Computed values

Within r2SCAN meta-GGA, a Ga atom (bonded to 4 O and 1 H; to 5 O without the defect; 1.78 Å from the defect) at an O vacancy holding one H (charge -1; as H on metal; the missing O was bonded to 3 Ga; nearest metals Ga at 1.8 Å, Ga at 1.9 Å, Ga at 2.4 Å, Ga at 3.3 Å and Ga at 3.6 Å) in amorphous Ga$_{2}$O$_{3}$ (remark: such values missed their lab check; a learned potential made the glass; metals trap two of the electrons, and in HSE06 such forms are almost never as stable as charge +1) is found to have a ⁷¹Ga quadrupole coupling constant (C_Q) of 10.5 MHz and a η (EFG) of 0.55.
Within r2SCAN-D4/SMD//B3LYP-D4 with 12 explicit outer waters, the aqueous equilibrium [Hf(H2O)8]⁴⁺ + F⁻ ⇌ [HfF(H2O)7]³⁺ + H2O (remark: the same calculation in ωB97M-V/SMD missed its lab check; the method's mean absolute error on like measurements is 1.9 log units) is found to have a log10 of the stability constant at 25 °C of 9.3.
Within HSE06 ΔSCF, a Hf atom (bonded to 6 O at 1.99 to 2.71 Å; 3.6 Å from the defect's centre; 0.7 Å into the amorphous HfO2 from the interface) at an O vacancy (charge +2; 4.1 Å into the amorphous HfO2 from the interface) in a stack of amorphous HfO2 on amorphous Al2O3 (remark: atoms' shifts narrowly missed their lab check; one small model of the interface; the frozen core made Hf's shifts 21% too large in test molecules) is found to have an E$_{B}$(Hf 4f, with defect) − E$_{B}$(Hf 4f, same atom without defect) of 0.81 eV.
the gas-phase reaction SnH3(tBu) → SnH4 + Me2C=CH2 was studied in transition-state theory on PBE0-D3(BJ) (remark: not checked against measurements), where its log10 k$_{uni}$ (s⁻¹) in the high-pressure limit at 200 °C equals -23.1, its log10 k$_{uni}$ (s⁻¹) in the high-pressure limit at 300 °C equals -16.7 and its log10 k$_{uni}$ (s⁻¹) in the high-pressure limit at 400 °C equals -12.1.
Within r2SCAN+rVV10, single Cr atom on S-deficient freestanding monolayer 1T-SnS$_{2}$, with a closest pair of S atoms removed from the top and bottom surfaces (saddle-point geometry for through-sheet diffusion) is found to have a distortion energy of the sheet of 2.74 eV.
An In atom (bonded to 6 O; 2.57 Å from the defect) at interstitial H (charge +1; as a hydroxyl; nearest metals Ga at 2.4 Å, In at 2.6 Å, In at 2.6 Å, In at 2.9 Å and Ga at 3.2 Å) in In-Ga-Zn oxide (amorphous, 4:1:1 metal atomic ratio) was studied in r2SCAN meta-GGA (remark: such values missed their lab check, which had only other elements; a learned potential made the glass), where its ¹¹⁵In nuclear quadrupole coupling constant (C_Q) equals 216 MHz and its η (EFG) equals 0.18.
the reaction 2 Ni(CH2CHCH2)Cp(g) + SiHCl3(g) + 3/5 H2(g) → Ni2Si(s) + 16/5 CpH(g) + 3 HCl(g) was studied in ωB97M(2) with measured sublimation enthalpies and rev-vdW-DF2's formation energy of the solid (remark: the same calculation in ωB97M-V missed its lab check), where its enthalpy change of the reaction at 298 K equals 2.77 eV.
Within rev-vdW-DF2, a single adatom of Ru on a one-layer-thick WS$_{2}$ sheet (remark: the same calculation in r2SCAN+rVV10 missed its lab check on barriers) is found to have an adatom migration barrier for hopping in the most favourable direction of 1.049 eV.
Within ωB97M-V/SMD//B3LYP-D4, the aqueous reaction SiF(OSiH3)3 + H2SO4 → SiF(OSiH3)2(OS(O)2(OH)) + SiH3(OH) (undissociated molecules at 1 mol/L in pure water, no explicit solvent) (remark: checked against only a few measurements) is found to have a G(products) − G(reactants) at 25 °C of 31.8 kJ mol⁻¹ and an electronic energy change of the reaction of 24.5 kJ mol⁻¹.
Within r2SCAN+rVV10, the removal of one surface atom as RuF(g) on F-covered Ru(0001) at a coverage of 11.9 F atoms/nm², starting from the clean surface (cell area 0.76 nm²) (remark: not checked against measurements; an upper bound) is found to have a removal energy at the easiest site found, with any ligands taken from the surface of 6.88 eV.
Within HSE06 hybrid DFT, amorphous indium gallium zinc oxide (In:Ga:Zn = 3:2:1 in atomic ratio) with interstitial hydrogen (mean over samples, Fermi level at the conduction band minimum, against ½H$_{2}$) (remark: a learned potential made the glass; the activation energy is too high, to judge by measurements) is found to have a ΔE$_{f}$(min) + ΔE$_{m}$(long-range) for charge state +1 of 0.11 eV.
Within CCSD(T)-corrected RPA+rSE//r2SCAN+rVV10, MeOH adsorbed on Si(100)-(2×1), with one H on each dimer atom (associative (non-dissociative) adsorption at 0.85 nm⁻²) (remark: not checked against measurements) is found to have an adsorption energy (negative if bound) of -0.28 eV.
the gas-phase dissociative electron attachment e⁻ + SiH2(SMe) → SiH(SMe) + H⁻ was studied in CCSD(T)//ωB97X-D3(BJ) (remark: not checked against measurements), where its reaction threshold energy from thermochemistry at 0 K equals 1.49 eV.
Within optB88-vdW//rev-vdW-DF2, the dissociation step H$_{2}$(a) → 2 H(a) over Rh(111) with an adlayer of 3.0 CH$_{2}$CHCH$_{2}$ per nm² (A = 1.01 nm²) (remark: the same calculation in rev-vdW-DF2 missed its lab check on clean surfaces' barriers) is found to have a reverse activation energy relative to the separately adsorbed products of 0.66 eV, an apparent activation barrier, referenced to the gas-phase reactant of -0.21 eV and an E$_{TS}$(covered) − E$_{TS}$(clean), both relative to the gas phase of 0.15 eV.
Within optB88-vdW//rev-vdW-DF2, AlClI2 adsorbed on Al-terminated γ-TiAl(110) (remark: the same calculation in rev-vdW-DF2 missed its lab check) is found to have an adsorption energy E$_{ads}$ (negative = bound) of -2.21 eV and an E$_{f}$ (vs. Al(s), HCl(g), HI(g), H$_{2}$(g)) of -5.26 eV.
The reaction O-Hf(NMe2)3* + O3 → O-Hf(NMe2)2(NMeCH2-OOOH)* (oxidant's insertion; following O-H* + Hf(NMe2)4 → O-Hf(NMe2)3* + HNMe2; the grafted Hf is bonded to two O of the surface) on hydroxylated HfO$_{2}$ (monoclinic) ($\bar{1}$11), 2.3 terminal + 2.3 bridging OH/nm^2 (surface supercell of 1.31 nm²) was studied in r2SCAN+rVV10, where its d_C-O (new bond, final state) equals 1.45 Å and its d_H-O (new bond, final state) equals 0.99 Å.
interstitial O near the interface of HfO2/SiO2 on Si(110) (0.7 Å into the amorphous SiO2 from interface 3, the second interface of SiO2 with HfO2, bonded to 1 Hf + 1 O at charge 0, bonded to 3 Hf at charge -2) was studied in HSE06 hybrid DFT (remark: one site in one model; one charge is only metastable; a lower state of another sort isn't counted; the defect moves or rebonds away from this site; its depth differs with its charge; this method missed its lab check), where its energy of the 0/-2 charge transition level above the valence-band maximum of silicon equals -1.28 eV, its E$_{c}$ − E(0/-2), Si equals 2.41 eV, its defect level (0/-2) above E$_{V}$ of a-HfO$_{2}$ equals 1.30 eV, its E$_{c}$ − E(0/-2), amorphous HfO$_{2}$ equals 4.25 eV, its defect level (0/-2) above E$_{V}$ of a-SiO$_{2}$ equals 2.00 eV and its E$_{c}$ − E(0/-2), amorphous SiO$_{2}$ equals 5.47 eV.
Within r2SCAN-D4//ωB97X-D3(BJ), dissociative electron attachment to gas-phase SiHClI yielding I⁻ and SiHCl (remark: not checked against measurements) is found to have a reaction threshold energy from thermochemistry at 0 K of -0.75 eV.
the reactant complex of the gas-phase abstraction Ru(C2H5)Cp(CO)2 + OH → Ru(C2H4)Cp(CO)2 + H2O (doublet) was studied in ωB97X-D3(BJ), where its C–H distance (bond broken in the reaction) equals 1.10 Å, its Mayer bond order of the reaction's scissile C–H bond equals 0.97, its d(O–H) for the bond formed by the reaction equals 5.06 Å and its O-H MBO (bond formed on reaction) equals 0.00.
an O vacancy in amorphous In-Ga oxide (In:Ga = 2:1) (mean over samples) was studied in DD-PBE0 (remark: a learned potential made the glass; not checked against measurements), where its long-range E$_{m}$ from the lowest-energy site in the +2 charge state equals 1.35 eV.
An O vacancy (charge +1; the missing O was bonded to 1 In and 2 Ga; nearest metals In at 2.0 Å, Ga at 2.0 Å, Ga at 3.1 Å, Ga at 3.1 Å and Ga at 3.5 Å) in amorphous oxide of In and Ga in the atomic ratio 1:5 was studied in HSE06 on r2SCAN geometries (remark: not checked against measurements; a learned potential made the glass; this form is never the stable one in HSE06), where its root-mean-square width of the entire electron spin resonance spectrum arising from indium, gallium and hydrogen hyperfine interactions equals 335.6 mT, its rms EPR linewidth ΔB$_{rms}$ (whole pattern, In, Ga and H hyperfine structure, top-contributing nucleus left out) equals 41.1 mT and its PR_spin (fraction of cell, ≈180 atoms) equals 0.040.
a coherent, periodic multilayer of rock-salt-type SrO and BaO with layers parallel to (110) (alternating 1 and 1 cation layers, stress-free, space group P4mm) was studied in HSE06 on r2SCAN+rVV10 geometries (remark: not checked against measurements), where its computed band gap E$_{g}$ equals 3.59 eV.
Within ωB97X-D3(BJ), gaseous Ru(MeCp)(dmpd) (name: (2,4-dimethylpentadienyl)(methylcyclopentadienyl)ruthenium) is found to have a vibrational zero-point energy of 7.523 eV.
the reaction Ir(EtCp)* + O* → Ir* + cyclo[C(CH2CH3)(O)CHCHCHCH]* on Ir(111) was studied in optB88-vdW//rev-vdW-DF2 (remark: the same calculation in rev-vdW-DF2 missed its lab check; the saddle is only one stage's, and another may be higher; the barrier may be too low, as DFT didn't follow the whole path; DFT didn't follow the whole path), where its activation barrier from reactants adsorbed at infinite separation equals 2.25 eV.
Within r2SCAN+rVV10//rev-vdW-DF2, Al(CH$_{3}$CH(CH$_{2}$)CH$_{3}$)F on the Al-terminated Al$_{3}$Ti(110) surface (remark: the same calculation in rev-vdW-DF2 missed its lab check) is found to have an E$_{f}$ (vs. Al(s), CH$_{4}$(g), HF(g), H$_{2}$(g)) of 0.01 eV.
Within r2SCAN+rVV10, an In atom (bonded to 3 C, and to 2 Si of the surface) of intact adsorbed InMe3 on bare C54-TiSi2(001) (coverage 0.64 per nm²) (remark: the thin slab distorts; the surface is metastable, as it has a lower form; at best metastable, as a reacted form is lower) is found to have a smallest bond length d(In–C) of 2.19 Å, a maximum bond distance r$_{max}$(In–C) of 2.40 Å, a shortest adsorbate–surface In–Si distance of 2.84 Å, a d$_{max}$(In–Si) to the surface of 2.88 Å and a height h above the top non-H atom of the adsorbate-free slab of 2.5 Å.
Cl migration by the interstitial mechanism in W (Im-3m) (under 1 bar each of HCl and H2, as if the solution stayed dilute and no compound formed) was studied in r2SCAN+rVV10 + harmonic transition-state theory on rescaled r2SCAN geometries and vibrations (remark: not checked against measurements), where its log₁₀[Φ/(atoms m⁻¹ s⁻¹)] at 100 °C equals -111.1, its log₁₀[Φ/(atoms m⁻¹ s⁻¹)] at 400 °C equals -54.1 and its log₁₀[Φ/(atoms m⁻¹ s⁻¹)] at 800 °C equals -27.6.
gaseous BH(OMe)2⁺ (doublet, cation of: dimethoxyborane) was studied in ωB97X-D3(BJ), where its lowest Hirshfeld spin density on a single methoxy group equals 0.06 and its maximum Hirshfeld spin on an individual OCH₃ fragment equals 0.90.
Within LAK on r2SCAN geometries, an O atom (bonded to 1 In and 2 Ga at 1.83 to 2.10 Å) (the higher in coupling of 2 such) in a-InGaZnO$_{4}$ at a low density of 4.75 g/cm³ (defect-free, melt-quenched sample 6) (remark: such values missed their lab check; a learned potential made the glass) is found to have a C_Q (e²qQ/h) of ¹⁷O of 4.96 MHz.
hexafluoroacetylacetone (enol) adsorbed on amorphous SiO2 with 4.1 F per nm² (coverage 0.69 per nm², intact) was studied in RPBE-D3//r2SCAN+rVV10 (remark: not checked against measurements; one small patch, and a learned potential made the glass; the surface is metastable, as it has a lower form), where its adsorption energy (negative if bound) equals -0.54 eV.
Within r2SCAN meta-GGA, O vacancy near the amorphous HfO$_{2}$/amorphous InGaZn$_{4}$O$_{7}$ interface (d = 6.7 Å from interface 1 into a-InGaZn$_{4}$O$_{7}$, first shell 2 Ga / 1 Zn, E$_{F}$ = E$_{V}$ (a-InGaZn$_{4}$O$_{7}$), μ ref. O$_{2}$ molecule) (remark: one site in one model; not converged with the cell's size; a lower structure may be missing; not checked against measurements) is found to have an E^f (q = +2) of -0.20 eV.
The Tc$_{\mathrm{Si}}$ defect in 4H-SiC (ground-state configuration in each charge state) was studied in HSE06 hybrid DFT (remark: not checked against measurements), where its (0/+) CTL above the VBM equals 1.62 eV, its rate of change with pressure of E$_{T}$ − E$_{V}$ for the (+1/0) level equals 6 meV/GPa and its pressure coefficient of the depth of the (+1/0) charge transition level below the conduction band edge equals -4 meV/GPa.